DFT results

* orthorhombic ordered Rb₀.₅Li₀.₅Cl (Cmcm), Se(Cl) center (4-fold site), 1 in 24: r2SCAN+rVV10 total spin magnetic moment of the cell 1 Bohr magnetons, largest local spin magnetic moment μ_spin 0.597 Bohr magnetons
* rhombohedral potassium yttrium telluride (KYTe₂) (R3̄m), (101̄0) facet, 5.1 Å film: DFT-PBEsol electron affinity (EA) 3.35 eV
* hexagonal zirconium niobium molybdenum nitride (Zr₃Nb₂MoN₆) (P6̄m2): DFT (r2SCAN) cell parameter a 3.042 Å, lattice parameter c 16.73 Å
* VFe3 (Fmmm): DFT-PBEsol (remark: doubtful) magnetization M 1.31 μB per atom
* monoclinic Ba-Au-Al compound BaAu₂Al₃(110) surface (C2/m), 4.2 Å film: DFT-PBEsol specific surface energy 0.91 J m⁻²
* R-phase BiFeO₃, Si(Fe) center, 1 in 6: DFT (r2SCAN) cell parameter a 5.549 Å, lattice parameter c 13.71 Å, mean dopant-site bond length (CN = 6) 1.827 Å, change in cell volume per atom -2.152 %
* LaYBiSc3O9 (Cm): DFT-PBEsol (remark: doubtful) CBM effective mass 1.85 m0
* LaAuS2 (Pc), Se substituting for S (next to 2 Au), 1 in 16: vdW-DF (remark: doubtful: it includes the strain energy of another functional's geometry) substitution energy E_sub 0.56 eV
* PtPdCuSn (I-4m2), Ga substituting for Pt, 1 in 8: optPBE-vdW mean density of states in a window of roughly ±0.4 eV centred on E_F 0.401 states/eV per atom
* LaScPd6 (P4/mmm), Au substituting for Pd (next to 8 Pd and 4 Sc), 1 in 24: r2SCAN+SOC mean density of states in a window of roughly ±0.4 eV centred on E_F 0.332 states/eV per atom
* Cu2SnCl6, neutral Sn vacancy in a sheet, 36-atom cell: hybrid DFT (HSE06) theoretical HOMO-LUMO gap 0.269 eV, total spin magnetic moment of the cell 4 Bohr magnetons, largest local spin magnetic moment μ_spin 0.521 Bohr magnetons
* InGa3PAs3 (P1), (010) surface, 8.1 Å film: HSEsol theoretical smallest direct gap 1.935 eV